DFT results

formula  space group  case  functional  remark  result
amorphous InZnO_x (In/Zn = 1/5)  -  O atom (bonded to 2 In and 2 Zn; 3.24 Å from the defect) at an O vacancy with one H 2.6 Å away (charge +1; as H on metal; the missing O was bonded to 1 In and 3 Zn; the metals nearest to the vacant site are Zn at 2.4 Å, Zn at 2.6 Å, Zn at 2.7 Å, In at 2.9 Å and Zn at 3.1 Å)  r2SCAN meta-GGA  such values missed their lab check; a learned potential made the glass; includes a lasting rearrangement of the glass  quadrupole coupling C_Q of ¹⁷O 3.32 MHz; field-gradient asymmetry η 0.54
TiC  Fm-3m  Cl trapped at a vacancy of Ti, Cl next to 5 Ti and 6 C, host C displaced off the lattice sites  RPBE on rescaled r2SCAN geometries  not checked against measurements; the lowest interstitial has a host atom off its site, which may take a high barrier to reach; the lone vacancy reconstructs, with host C displaced off the lattice sites  binding energy of interstitial Cl to the vacancy (positive if they attract, without zero-point energy) 3.63 eV; binding energy of interstitial Cl to the vacancy (positive if they attract, with zero-point energy from r2SCAN) 3.63 eV
O6 Pb2 Ti1 Zr1  R3m  substitutional Ru on the Zr site (Ru_{Zr})  r2SCAN with HSE06 band edges  -  highest stable charge 4 e
Ni1 Si2  Fm-3m  additional atom of silicon, in a Ni site, the original Ni pushed off it  RPBE + defect scattering theory  not checked against measurements; the real crystal may never be dilute in its defects; less reliable, as a host atom has left its site; another form may be the real one  residual resistivity in the dilute limit 22.6 μΩ cm per at.%
Al1 Sc1  Pm-3m  vacancy-mediated Re diffusion, Re on an Sc site next to an Sc vacancy, the lowest-energy complex having Re shifted to Al's site, μ limits set by elemental references or spontaneous vacancies, other phases excluded  optB86b-vdW on r2SCAN geometries  the same calculation in r2SCAN missed its lab check; diffusion in real samples may be far faster  activation energy of diffusion with equilibrium vacancies (Sc-rich) 2.34 eV; activation energy of diffusion with equilibrium vacancies (Al-rich) 1.39 eV
Nb1 Si2  P6222  vacancy-mediated Re diffusion, Nb-substitutional, in a pair with V_Nb, rich limits at Δμi = 0 or zero vacancy formation energy, whichever is reached first, without other compounds  r2SCAN meta-GGA  this method missed its lab check; diffusion in real samples may be far faster  activation energy of diffusion with equilibrium vacancies (Nb-rich) 8.92 eV; activation energy of diffusion with equilibrium vacancies (Si-rich) 7.32 eV
amorphous-phase As2Se3  -  one Ar atom, at the bottleneck of one simulation cell, centered 2.15 Å from the nearest atom of the unperturbed glass, shortest guest–host contact Ar···Se 3.10 Å  r2SCAN+rVV10  not checked against measurements; a learned potential made the glass; one of the path's saddles is unconfirmed, so the barrier may be too low; a lower path may be missing; the top is approximate, as no saddle converged  zero-point correction to the barrier to permeation 0.02 eV
amorphous Ga-Zn oxide (Ga:Zn = 1:5)  -  Ga atom (bonded to 4 O; 3.85 Å from the defect) at interstitial H (charge -1; as H on metal; nearest metals Zn at 1.6 Å, Ga at 1.7 Å, Ga at 3.1 Å, Zn at 3.2 Å and Zn at 3.4 Å)  HSE06 on r2SCAN geometries  such values missed their lab check; a learned potential made the glass; usually not the lowest form at this charge  quadrupole coupling C_Q of ⁷¹Ga -13.4 MHz
regular silicon-silicon bond near the interface of SiO2 with (001) silicon (structural model 2)  -  1.9 Å into the Si from interface 1, total charge 0, reaction: Si-Si + HCl → Si-Cl + H-Si  HSE06 hybrid DFT  one path at one site in one model; not checked against measurements  forward barrier 0.92 eV; reverse barrier 1.51 eV; reaction energy (final less initial state) -0.59 eV
organosilicate glass (SiCOH) with CH2 as a quarter of its bridges (modelled as Si32C16O48H32)  -  reaction Si-C + HBr → Si-Br + H-C of one molecule with one Si-C bond, at one 1.87 Å bond picked for a low transition state, with the attacked Si bonded to 2 O and 2 C, and the leaving C to 2 H and 2 Si at angles of 108°, 108° and 120° to the bond  rev-vdW-DF2 on r2SCAN+rVV10 geometries  the same calculation in r2SCAN+rVV10 missed its lab check on reaction energies; the glass is a bond-switching model  reaction energy (from the free gas and the empty glass, negative if favourable) 0.05 eV
non-crystalline In–Ga–Zn oxide with [In]:[Ga]:[Zn] = 2:1:2  -  O atom (neighbours Ga at 1.91 Å (which has 4 O), Zn at 2.02 Å (4 O), Zn at 2.15 Å (4 O), In at 2.18 Å (5 O); 2.38 Å from the defect) at an O vacancy (charge +2; the missing O was bonded to 1 In, 1 Ga and 2 Zn; nearest metals Ga at 2.1 Å, Zn at 2.4 Å, In at 2.6 Å, Zn at 2.8 Å and In at 3.1 Å)  r2SCAN meta-GGA  such values missed their lab check; a learned potential made the glass; includes a lasting rearrangement of the glass  quadrupole coupling C_Q of ¹⁷O -1.95 MHz; field-gradient asymmetry η 0.80
HNMe2 adsorbed on fluorinated anatase TiO2(001), with 4.7 terminal F per nm²  -  adsorbed without dissociation, 0.78/nm²  rev-vdW-DF2//r2SCAN+rVV10  not checked against measurements; the real surface's reconstruction is left out  adsorption energy (negative if bound) -1.38 eV